Crystal, Case, Theory, Remark, Result
amorphous Si3N4 with 4.3 NH2 and 4.3 NH per nm², "reaction N-H* + Ru(dmpd)2 → N-Ru(dmpd)* + Hdmpd (Ru(dmpd)2 = bis(2,4-dimethylpentadienyl)ruthenium), 1.16 nm² cell, gas at 10 Pa", transition-state theory on optB88-vdW//r²SCAN+rVV10, r2SCAN+rVV10 missed its lab check on sticking probabilities; its edge-sharing tetrahedra may be unusually reactive; one patch of a glass that a learned potential made; the slab has a lower form, "Arrhenius activation energy for reaction from the adsorbed state (250 °C) 0.98 eV; log10(k/s⁻¹) from the adsorbed state at 250 °C 2.3; log10 kr (reverse reaction, kr in s⁻¹) at 250 °C 8.4; log10 γ (γ = reaction probability per collision) at 250 °C -8.1"
"dried amorphous SiO2, with strained, exposed Si and 1.4 free OH per nm²", "reaction AsH3 → AsH2* + H* (with the H going to the surface's O, opening one of the surface's Si-O bonds), 1.45 nm² cell, gas at 10 Pa", transition-state theory on ωB97M-V//r²SCAN+rVV10, r2SCAN+rVV10 missed its lab check on sticking probabilities; one patch of a glass that a learned potential made; the slab has a lower form, "Arrhenius activation energy for reaction from the adsorbed state (250 °C) 1.18 eV; log10(k/s⁻¹) from the adsorbed state at 250 °C 1.0; log10 kr (reverse reaction, kr in s⁻¹) at 250 °C -6.8; log10 γ (γ = reaction probability per collision) at 250 °C -11.9"
amorphous Al2O3 surface bearing 7.2 OH groups per nm², "reaction O-H* + SiMe3(NMe2) → O-SiMe3* + HNMe2 (SiMe3(NMe2) = (dimethylamino)trimethylsilane), supercell area 1.11 nm², p_gas = 10 Pa", transition-state theory on ωB97M-V//r²SCAN+rVV10, r2SCAN+rVV10 missed its lab check on sticking probabilities; a higher saddle may lie on the way; one patch of a glass that a learned potential made; the saddle may be that of another motion; the slab has a lower form, "Arrhenius activation energy for reaction from the adsorbed state (250 °C) 0.88 eV; log10(k/s⁻¹) from the adsorbed state at 250 °C 4.6; log10 kr (reverse reaction, kr in s⁻¹) at 250 °C 12.9; log10 γ (γ = reaction probability per collision) at 250 °C -4.5"
amorphous HfO2 surface bearing 6.7 OH groups per nm², "reaction O-H* + Hf(NMe2)4 → O-Hf(NMe2)3* + HNMe2 (Hf(NMe2)4 = tetrakis(dimethylamido)hafnium) at a full inhibitor layer of butylamine (bound by BuNH2 + OH* → C4H10N* + H2O; 4.2 per nm²), supercell area 1.19 nm², p_gas = 10 Pa", transition-state theory on optB88-vdW//r²SCAN+rVV10, "not checked against measurements; a surface atom is drawn up, over an unknown barrier; an unconfirmed saddle; one patch of a glass that a learned potential made; with estimated vibrations", "Arrhenius activation energy for reaction from the adsorbed state (250 °C) 2.39 eV; log10(k/s⁻¹) from the adsorbed state at 250 °C -13.2; log10 kr (reverse reaction, kr in s⁻¹) at 250 °C 10.4; log10 γ (γ = reaction probability per collision) at 250 °C -23.5"
bare W(110) surface, "reaction Mo(cht)(CO)3 → C10H7MoO3* + H* (by C-H scission; Mo(cht)(CO)3 = tricarbonyl(cycloheptatriene)molybdenum) at a full inhibitor layer of aniline (bound by aniline → C6H6N* + ½ H2; 2.0 per nm²), supercell area 1.48 nm², p_gas = 10 Pa", transition-state theory on rev-vdW-DF2//r²SCAN+rVV10, not checked against measurements; with estimated vibrations, "Arrhenius activation energy for reaction from the adsorbed state (250 °C) 0.16 eV; log10(k/s⁻¹) from the adsorbed state at 250 °C 11.6; log10 kr (reverse reaction, kr in s⁻¹) at 250 °C 7.5; log10 γ (γ = reaction probability per collision) at 250 °C -0.1"
bare Cu(111) surface, "reaction [C6H6N]* + HfCp(NMe2)3 → NMe2* + [C6H6N]Hf(C5H5)(NMe2)2 (HfCp(NMe2)3 = (cyclopentadienyl)tris(dimethylamido)hafnium) at a full inhibitor layer of aniline (bound by aniline → C6H6N* + ½ H2; 5.4 per nm²), supercell area 1.48 nm², p_gas = 10 Pa", transition-state theory on rev-vdW-DF2//r²SCAN+rVV10, "not checked against measurements; a surface atom is drawn up, over an unknown barrier; an inhibitor lifts off the surface, over an unknown barrier; from a constrained structure, not a true saddle; with estimated vibrations", Arrhenius activation energy for reaction from the adsorbed state (250 °C) 2.61 eV; log10(k/s⁻¹) from the adsorbed state at 250 °C -12.4; log10 γ (γ = reaction probability per collision) at 250 °C -27.5
bare Mo(110), "reaction SiH3(NiPr2) → SiH2(NiPr2)* + H* (SiH3(NiPr2) = (diisopropylamino)silane) at a full inhibitor layer of aniline (bound by aniline → C6H6N* + ½ H2; 2.6 per nm²), less one molecule per cell,, 1.54 nm² cell, gas at 10 Pa", transition-state theory on optB88-vdW//r²SCAN+rVV10, "not checked against measurements; from a constrained structure, not a true saddle; the true top may be higher; with estimated vibrations", Arrhenius activation energy for reaction from the adsorbed state (250 °C) 0.23 eV; log10(k/s⁻¹) from the adsorbed state at 250 °C 10.9; log10 γ (γ = reaction probability per collision) at 250 °C 0.0
bare Ru(0001), "reaction Hf(NMe2)4 → C8H23HfN4* + H* (by C-H scission; Hf(NMe2)4 = tetrakis(dimethylamido)hafnium) at a full inhibitor layer of methanethiol (bound by MeSH → CH3S* + ½ H2; 6.3 per nm²), less one molecule per cell,, 1.57 nm² cell, gas at 10 Pa", transition-state theory on r²SCAN+rVV10, "not checked against measurements; the inhibitors move aside, over an unknown barrier; with estimated vibrations", "Arrhenius activation energy for reaction from the adsorbed state (250 °C) 0.85 eV; log₁₀ of the Arrhenius prefactor for the surface reaction starting from the adsorbed state, in s⁻¹, at 250 °C 13.1; log10(k/s⁻¹) from the adsorbed state at 250 °C 4.9; log10 kr (reverse reaction, kr in s⁻¹) at 250 °C 8.8; log10 γ (γ = reaction probability per collision) at 250 °C -10.4"
bare TiN(100), "reaction [C4H4N]* + Ru(tmm)(CO)3 → [C4H4N]Ru(tmm)(CO)2* + CO (Ru(tmm)(CO)3 = tricarbonyl(trimethylenemethane)ruthenium) at a full inhibitor layer of pyrrole (bound by pyrrole → C4H4N* + ½ H2; 3.9 per nm²), 1.78 nm² cell, gas at 10 Pa", transition-state theory on rev-vdW-DF2//r²SCAN+rVV10, "not checked against measurements; a higher saddle may lie on the way; from a constrained structure, not a true saddle; its electronic state is in doubt; with estimated vibrations", Arrhenius activation energy for reaction from the adsorbed state (250 °C) 2.61 eV; log10(k/s⁻¹) from the adsorbed state at 250 °C -12.0